Crystal  Case  Method  Remark  IR intensity per cell summed over both in-plane directions [km/mol]
(101) surface of α-cristobalite SiO2 with 4.9 Q³ silanols/nm²  band of the antisymmetric C-H stretch of CH3 bonded to N (the higher in wavenumber of 2 such; 5 modes per cell) at the reacting site after the step O-H* + Mo(NMe2)4 → O-Mo(NMe2)3* + HNMe2, 1.6 nm² cell  PBEsol  not checked against measurements; the product may have lower forms; rough, from few k-points  57